formula; symmetry; method; result
Rb4Hf3S14; C2/c; r2SCAN+rVV10; "number of 4p electrons per rubidium atom in filled states 6.0; band center ε_4p − E_VBM of occupied Rb states -10.31 eV; number of 5d electrons per hafnium atom in filled states 2.8; number of 3p electrons per sulfur atom in filled states 4.5; band center ε_3p − E_VBM of occupied S states -2.68 eV"
Li12Mo5O17; P-1, #2; r2SCAN+U; hole effective mass at 2° from the a axis 2.5 m_e
FrOH·H2O; Amm2; r2SCAN shifted to the HSE06 gap; "zero-frequency electronic refractive index 1.63; ion-clamped dielectric constant 2.65; refractive index at a wavelength of 589 nm 1.64; Δn(λ → ∞) 0.035; optical birefringence at 589 nm 0.035; V-number 60"
Ba6AuZn5; Cmmm, #65; DFT-r2SCAN; "minimum Ba–Zn interatomic distance 3.42 angstrom; minimum Ba–Au interatomic distance 3.48 angstrom"
Ti12SnSb3; Pmmm, #47; DFT-r2SCAN; "principal EFG component Vzz at the Sn site -0.13 ×10²¹ V/m²; EFG asymmetry parameter η at the Sn site 0.36"
Ba2CrUO6; Fm-3m, #225; r2SCAN+U shifted to the HSE06 gap; "zero-frequency electronic refractive index 2.12; ion-clamped dielectric constant 4.48; refractive index at a wavelength of 589 nm 2.17; V-number 30; direct absorption edge (α = 1 μm⁻¹) 4.40 eV; computed absorption edge offset above Eg 0.60 eV"
SrNiAs; P63/mmc, #194; DFT-r2SCAN; bulk modulus B 75 GPa
Sr2VWO6; Fm-3m, #225; DFT-HSE06; computed energy band gap 0.87 eV
Sr2Pt3AuGa4; P-4m2, #115; DFT-r2SCAN; "minimum Pt–Ga interatomic distance 2.51 angstrom; minimum Au–Ga interatomic distance 2.58 angstrom; minimum Sr–Pt interatomic distance 3.37 angstrom"
GeSeBr; C2/m, #12; r2SCAN+rVV10; "minimum Ge–Br interatomic distance 2.31 angstrom; minimum Ge–Se interatomic distance 2.37 angstrom"
Fe2Ni6Ir; C2/m, #12; DFT-r2SCAN; net spin moment 1.22 μ_B/atom
Cs2SeS2; Cmc21, #36; r2SCAN with spin–orbit coupling; "SOC-induced valence-band spin splitting 9 meV; CB spin splitting 5 meV; spin-splitting parameter α of the conduction band 0.12 eV Å"
Ta2Se9; P-1, #2; r2SCAN+rVV10; "electron DOS mass mde 3.0 m_e; NC (300 K) 1.3e+20 per cm³; energy separation to the next conduction band 0.00 eV; hole mass 2.8 m_e; hole density-of-states effective mass 3.4 m_e; 300 K effective density of valence-band states NV 1.6e+20 per cm³"
Na3Mn2PuS6; C2/m; DFT-r2SCAN; "intraband plasma frequency 0.88 eV; root-mean-square Fermi velocity 1.66 ×10⁵ m/s; bulk resistivity × electron mean free path 112 ×10⁻¹⁶ Ω m²; minimum unscreened plasma frequency 0.50 eV; highest plasma frequency ωp in any direction 1.14 eV; ρλ along the most favorable axis 73.6 ×10⁻¹⁶ Ω m²"
K3Na2AlF9; P-3m1, #164; DFT-r2SCAN; "unscreened free-carrier plasma energy ħω_p 0.70 eV; minimum principal-axis bare plasma energy ħω_p,min 0.02 eV; lowest plasmon excitation energy 1.30 eV; photon-energy span of the clear window above the plasmon 10.11 eV; fraction of incident sunlight absorbed by an opaque specimen 88 %; visible light transmittance of a 10 nm film 100 %"
Ti2CuGa; P4/mmm, #123; DFT-r2SCAN; "Bader partial charge averaged over Ti sites 1.08 e; Bader partial charge averaged over Cu sites -1.15 e; Bader partial charge averaged over Ga sites -1.01 e"